Ni2Pt2Ti in C2/m by SevenNet-l3i5 (machine-learned potential) => atomic volume 14 Å³/atom
Ta6Cr2MoCo3 in Immm by SevenNet-l3i5 (machine-learned potential) => compression modulus 210 GPa
Mg2ScZn in P4mm by LDA => ΔH_f -0.1 eV per atom
PtS6SnTa in Cm by r2SCAN => DOS within ~0.2 eV of E_F 0.405 states/eV per atom
Ni3Pb in Pm-3m by r2SCAN => softest optical mode frequency at q = 0 (negative if unstable) 111.6 cm^-1
CSi5 in I-4m2 by LDA => DOS within ~0.2 eV of E_F 0.053 states/eV per atom
orthorhombic N2SiZn, +3.6% shear deformation between [001] and [100] by PBEsol => energy difference ΔE with respect to the unstrained lattice 3.933 meV per atom, τ 3.412 GPa
As3Ga5InSb3 in P3m1 by PET-MAD-S 1.6 (machine-learned potential) (remark: without LO-TO splitting) => highest Γ-point phonon frequency 261 cm^-1